Simulation summary

Mo(110)/TaN-terminated ε-Fe2N-type Ta₂N(112̄1) stack by r²SCAN+rVV10 → interface separation energy 4.62 J/m2, work of adhesion (lesser of the work of separation and twice the metal surface energy) 4.62 J/m2, contact angle 68.3 degrees, interface distance d_int 2.31 Å
Pnma SrNbO3(010) on Pnma SrHfO3(010) by r²SCAN+rVV10 (remark: this method failed a lab check: work of separation) → work of separation per unit area 2.89 J/m2
F-43m GaP(110) on Pnma GdAlO3(001) by r²SCAN+rVV10 → work of separation per unit area 1.63 J/m2, minimum interfacial distance 1.97 Å, interfacial dipole energy 1.25 eV
CaF₂(111) [Fm3̄m] grown on GaSe(0001) [P6̄m2] by r²SCAN+rVV10 → work of separation per unit area 0.312 J/m2, minimum interfacial distance 3.36 Å, interfacial dipole energy 0.374 eV